Simulation summary

## PdMnF6 (space group R-3)
r2SCAN+U results
average Bader volume of Mn: 6.3 Å3
average Bader volume of Pd: 14.2 Å3
average Bader volume of F: 13.1 Å3

## AlGaMgTe3Se (space group P1)
r2SCAN+rVV10 results
u_rms(Se) along a at 298 K: 0.118 Å
r.m.s. amplitude of vibration of selenium parallel to the b axis at 298 K: 0.115 Å
u_rms,∥c(Se, 298 K): 0.109 Å

## Co2RbF6 (space group C2/m)
r2SCAN+U shifted to the HSE06 gap results
long-wavelength refractive index: 2.35

## Co7Dy2B3 (space group P6/mmm)
r2SCAN results
product of resistivity and electron mean free path along the least favourable axis: 31.7 ×10⁻¹⁶ Ω m²
spin polarization of the current: 21 %

## Au3IrBa6 (space group P2_1/c)
r2SCAN results
EFG tensor eigenvalue Vzz for Ir: -3.44 ×10²¹ V/m²
quadrupole asymmetry parameter for iridium: 0.39
Ir quadrupolar coupling magnitude: 67.9 MHz
highest pure quadrupole resonance frequency of iridium: 34.8 MHz

## CrNaRb2I6 (space group C2/m)
r2SCAN+U+rVV10 results
magnetic moment: 0.00 μB per atom

## RuMnCaO6 (space group P312)
r2SCAN+U results
u_rms,∥c(O, 298 K): 0.093 Å
square root of the mean-square displacement (MSD) of O along an axis normal to c at 298 K: 0.088 Å

## AlIn3Sb4 (space group I-42m), H interstitial (H_i)
DD-RSH-CAM results
(+/−) defect level above the top of the valence band: 0.48 eV
(+/−) defect level below the bottom of the conduction band: 0.43 eV

## TmAuAl (space group Pnma)
r2SCAN results
EFG tensor eigenvalue Vzz for Au: 11.6 ×10²¹ V/m²
quadrupole asymmetry parameter for gold: 0.75
Au quadrupolar coupling magnitude: 154 MHz
highest pure quadrupole resonance frequency of gold: 83.7 MHz

## wurtzite BP (space group P6_3mc), Si at the P position (Si_P)
HSE06 results
(0/−) defect level above the top of the valence band: 0.08 eV
(0/−) defect level below the bottom of the conduction band: 1.63 eV

## NbSiSb (space group P4/nmm), conduction electrons
HSE06+SOC results
Seebeck coefficient at 300 K and a carrier concentration of 1e+21 cm⁻³: -6 uV/K

## Ir2Rh6Cr (space group C2/m)
r2SCAN results
Ir quadrupolar coupling magnitude: 38.9 MHz
highest pure quadrupole resonance frequency of iridium: 21.0 MHz

## Zr2HfCa3N6 (space group C2/m), Zr on the Hf site (Zr_Hf), growth conditions most conducive to defect formation
r2SCAN with HSE06 band edges results
formation energy with the Fermi level at midgap: -0.01 eV

## a-Sb17Te83 (at.%)
r2SCAN with HSE06's shift results
calculated Tauc optical gap: 0.707 eV
optical constant n at 1550 nm: 4.771

## BiTeSe3 (space group P2_1/m)
HSE06+SOC results
intrinsic S at T = 300 K (DOS scattering model): 14 uV/K
intrinsic S at T = 600 K (DOS scattering model): 16 uV/K
intrinsic S at T = 900 K (DOS scattering model): 14 uV/K

## Fe7Ta2 (space group Fmmm)
r2SCAN+SOC results
m_orb(Ta) for M ∥ c: -0.017 μ_B
μ_orb of Ta (spins ∥ b): -0.026 μ_B

## Pt2Rh9Ni (space group P4/mmm)
r2SCAN+SOC results
magnetocrystalline anisotropy energy per unit volume: -0.16 MJ/m³
magnetocrystalline anisotropy energy: -0.081 meV per magnetic atom

## AlAu2Sc3 (space group P4/mmm), 197Au Mössbauer spectrum
r2SCAN results
quadrupolar splitting for Au: -0.49 mm/s
EFG tensor eigenvalue Vzz for Au: -4.61 ×10²¹ V/m²
quadrupole asymmetry parameter for gold: 0.00

## TbPtSb (space group F-43m), Sb vacancy
DD-RSH-CAM results
remark: 4f levels left out
(+/0) defect level above the top of the valence band: 0.17 eV
(+/0) defect level below the bottom of the conduction band: 0.52 eV

## AlFe14Ti (space group Cmmm)
r2SCAN+SOC results
m_orb(Ti) for M ∥ c: -0.017 μ_B
μ_orb of Ti (spins ∥ b): -0.016 μ_B

## Ag2Cu2AsO6 (space group C2/m)
HSE06 results
maximum absolute site-projected moment within Cu spheres: 0.99 μ_B
maximum absolute site-projected moment within O spheres: 0.23 μ_B

## TaP(001) grown on PtS(101)
r2SCAN+rVV10 results
remark: this method failed a lab check: work of separation
work of separation: 1.86 J/m^2

## monoclinic ZrO2 (space group P2_1/c), Si-Ge pair (Si_Zr–Ge_Zr)
r2SCAN results
remark: some electrons of Ge_Zr–Si_Zr(-4) may be the host's own; some electrons of Si_Zr(-2) may be the host's own; a level of Ge_Zr–Si_Zr may be missing
complex binding energy ((Ge_Zr–Si_Zr)^{4-} formed from Ge_Zr^{2-} + Si_Zr^{2-}, positive means attraction): -0.29 eV

## Co2TiSc3 (space group Cmcm)
r2SCAN results
Weiss temperature θW: 72 K